crystal; space group; method; remark; energy of mixing from I2Br and I2Cl in the P1 structure [meV/atom]
I8BrCl3; P1; PBEsol+D3(BJ); doubtful: it includes the strain energy of another functional's geometry; 4.333